DFT results

Compound, Space group, Case, Theory, Remark, Result
PtCd2, Fm-3m, -, GGA-PBE, doubtful, density of states within about 0.4 eV of the Fermi level 0.315 states/eV per atom
SbGe2, P2, -, GGA-PBEsol, -, density of states within about 0.4 eV of the Fermi level 0.443 states/eV per atom
SiGe, R-3m, "(0001) facet, film thickness: 19.2 Å, termination: H", WC, doubtful: it includes the strain energy of another functional's geometry, surface energy relative to the bulk and H2 molecules 0.209 J/m²
Ta2InScO8, P2, -, HSE, doubtful: it includes the strain energy of another functional's geometry, energy of mixing from InTaO4 and ScTaO4 in the P2/c structure 3.666 meV/atom
K2ClBr, R-3m, "(11-20) facet, film 8.8 angstroms in thickness", LDA, -, surface energy 0.32 J/m²
NbTaTe8, P422, -, r²SCAN, -, formation energy -0.32 eV per atom
GaIn4Sb5, Imm2, "(100) facet, film 6.8 angstroms in thickness", WC, doubtful: it includes the strain energy of another functional's geometry, surface energy 0.49 J/m²
thortveitite-type V2Cd2O7, -, "(110) facet, film 16.6 angstroms in thickness", r²SCAN, -, electron affinity 4.56 eV
W2MoGe2Si4, Fmm2, "neutral Si vacancy (next to 2 Ge, 3 Mo, 3 Si and 2 W), 27-atom cell, from the pure elements", LDA, doubtful: it includes the strain energy of another functional's geometry, formation energy 2.86 eV
HfZrGeTiO8, I-4, "neutral Zr-on-Ge antisite, 60-atom cell", GGA-PBEsol, -, mean outward shift of the defect site's first shell of neighbours 0.189 Å; largest shift of a host atom 0.189 Å
SnPbO2, P4mm, "2D slab, 1L", HSE, doubtful, ionization potential 6.28 eV
InAl3PAs3, Amm2, "neutral As vacancy defect (next to 3 Al and 1 In), 32-atom simulation cell, with respect to the elemental phases", GGA-PBEsol, -, formation energy 3.31 eV